DFT results

We ran r²SCAN+rVV10 on MoYI4Br2 (C2) and found that its ρ is 3.67 g/cm^3 and its cohesive energy per atom is 3.48 eV/atom.
When Cu3Ge4ReO12 (R-3) is calculated with DFT-r2SCAN, the magnetic moment is 0.0 μB per atom.
We ran DFT-r2SCAN on IrSnCs2O6 (P-3m1) and found that its cell volume per atom is 20 Å^3/atom.
We ran DFT-PBE on t-tellurium and found that its enthalpy of formation is 0.0 eV/atom. Experiment gives Te (amorphous) a formation enthalpy of 2.7 kcal/mol (298 K).
When ErSCl (Pmmn) is calculated with DFT-PBE, the cell volume per atom is 30 Å^3/atom.
We ran DFT-HSE06 on Li5Nd4LuSe2S8 (R-3m) (remark: 4f levels left out) and found that its theoretical band-gap energy is 2.2 eV.
When rutile NbO2 (P42/mnm) (compare: structure) is calculated with DFT (LDA), the theoretical Eg (LDA) is 0.00 eV. Experiment gives NbO2 (I41/a) a band gap of 0.88 eV.
We ran r²SCAN+rVV10 on ordered Cs0.5Rb0.5PdF3 (P6_3/mmc) and found that its theoretical band-gap energy is 2.2 eV.
When AlSbF6 (R-3) is calculated with r²SCAN+rVV10, the cell volume per atom is 13 Å^3/atom.
When In3Zr (I4/mmm) is calculated with DFT-PBE, the cell volume per atom is 23 Å^3/atom.
When Rb3Fe4P4O16 (P1) is calculated with DFT-r2SCAN, the enthalpy of formation is -2.2 eV/atom.
We ran r²SCAN+U on UCrO6 (P4_2/mmc) (without spin polarization) and found that its enthalpy of formation is -2.4 eV/atom.
When Al2YLi (Cmcm) is calculated with DFT-PBE, the magnetic moment is 0.0 μB per atom.
We ran DFT-HSE06 on Hf2LuRbO6 (P-3m1) and found that its enthalpy of formation is -3.2 eV/atom.
We ran r²SCAN+U+rVV10 on Mo3V2Li5O10 (P1) and found that its theoretical smallest valence-to-conduction band separation at the same k-point is 1.11 eV.
We ran DFT-r2SCAN on AgLi5S3 (Imm2) and found that its high-frequency dielectric constant ε∞ (r2SCAN) is 4.28.
We ran r²SCANh on KTiCuAs2 (I-4m2) and found that its enthalpy of formation is -0.8 eV/atom.
When MoB2O6 (P2) is calculated with DFT-r2SCAN, the magnetic moment is 0.0 μB per atom.
When CaKP (F-43m) is calculated with DFT-r2SCAN, the magnetic moment is 0.0 μB per atom.
When Lu2O3 (lutetia) (R-3c) is calculated with r²SCANh, the theoretical smallest valence-to-conduction band separation at the same k-point is 5.59 eV and the ρ is 9.74 g/cm^3. As measured, Lu2O3 (cubic, Ia-3) has a band gap of 5.8 eV. As measured, Lu2O3 (phase not stated) has a density of 9.42 g/cm³ (cubic).
We ran DFT-r2SCAN on Rh2NaB2 (Fddd) and found that its magnetic moment is 0.0 μB per atom.
When rhombohedral LaFeO3 (R-3c) (element: Fe) is calculated with PBEsol+U+V (U and V by linear response), the PBEsol+U+V max. site moment is 3.88 μ_B.
We ran LDA against the same mixture on ordered SrZr0.5Ti0.5O3 (I4/m) (compare: mixture) and found that its LDA energy relative to the mixture of competing phases is 14 meV/atom.
When titanite-type TaAlCaO5 is calculated with DFT-HSE06, the theoretical band-gap energy is 5.6 eV.
When Tl2TeCl6 (Fm-3m) is calculated with DFT-PBE, the enthalpy of formation is -0.9 eV/atom.
When YO(OH) (Pmn21) is calculated with DFT-PBE, the cell volume per atom is 12 Å^3/atom.
We ran DFT-r2SCAN on Zr5ZnSn3 (P63/mcm) and found that its magnetic moment is 0.0 μB per atom.
We ran DFT-r2SCAN on ordered K0.5Li0.5F (Pna2_1) and found that its ρ is 2.49 g/cm^3, its formation energy ΔEcp relative to the most competing phases is 54 meV/atom and its cohesive energy per atom is 4.04 eV/atom.
We ran DFT-HSE06 on antifluorite Rb2S (Fm-3m) and found that its theoretical smallest valence-to-conduction band separation at the same k-point is 3.30 eV.
We ran DD-RSH-CAM with spin-orbit coupling on Tl2HgSnS4 (I-42m) and found that its theoretical excess of the smallest direct bandgap over the fundamental bandgap at the DD-RSH-CAM level is 0.00 eV.
We ran DFT-r2SCAN on AuCu4Ca (F-43m) and found that its magnetic moment is 0.0 μB per atom.
We ran DFT-r2SCAN on CsTl3F4 (Cmm2) and found that its ρ is 7.17 g/cm^3 and its cohesive energy per atom is 3.40 eV/atom.